Simulation summary

GaAlAs2 (P-4m2) containing 1.4×10²¹ Si atoms/cm³ in place of 12.5% of the Ga atoms, ordered alloy, periodic dopants in charge state q = 0, undoped lattice parameters from r2SCAN, w/o SOC
functional: TASK on r2SCAN geometries
remark: not checked against measurements
position of the Γ conduction-band minimum relative to E_c before doping: 0.159 eV
doping-induced shift of the Γ valley relative to the conduction band edge: -0.034 eV
energy of the conduction-band valley on the Γ→M line at 0.94 of its length relative to the CB minimum, undoped host: 0.352 eV
change in the conduction valley energy at 0.94 of the Γ→M path relative to the band edge due to doping: 0.023 eV

magnesium-doped germanium (Fd-3m) with a substitutional dopant concentration of 3.4×10²⁰ cm⁻³ (0.781 at.%), non-SOC calculation, ordered array of neutral impurities, host at its undoped r2SCAN lattice constants, conduction band edge defined at L
functional: LAK on r2SCAN geometries
remark: not checked against measurements
position of the Γ conduction-band minimum relative to E_c before doping: 0.032 eV
doping-induced shift of the Γ valley relative to the conduction band edge: -0.004 eV
undoped-host conduction valley offset from the CBM at 0.81 along Γ→X: 0.300 eV
doping-induced shift of the conduction band valley at 0.81 of the way from Γ to X relative to the band edge: -0.002 eV

P-4m2 phase of GaAlAs2 with beryllium substituted for 6.25% of its gallium atoms (6.8×10²⁰ dopants per cm³), ordered alloy, periodic dopants in charge state q = 0, undoped lattice parameters from r2SCAN, w/o SOC
functional: HSE06 on r2SCAN geometries
remark: not checked against measurements
position of the Γ conduction-band minimum relative to E_c before doping: 0.051 eV
doping-induced shift of the Γ valley relative to the conduction band edge: 0.000 eV
energy of the conduction-band valley on the Γ→M line at 0.94 of its length relative to the CB minimum, undoped host: 0.254 eV
change in the conduction valley energy at 0.94 of the Γ→M path relative to the band edge due to doping: -0.015 eV

Se-doped Ge (Fd-3m, 3.12 at.% substitutional Se, 1.4×10²¹ cm⁻³), non-SOC calculation, ordered array of neutral impurities, host at its undoped r2SCAN lattice constants, conduction band edge defined at L
functional: HSE06 on r2SCAN geometries
remark: not checked against measurements; its carriers are neither clearly free nor bound
position of the Γ conduction-band minimum relative to E_c before doping: -0.047 eV
undoped-host conduction valley offset from the CBM at 0.81 along Γ→X: 0.323 eV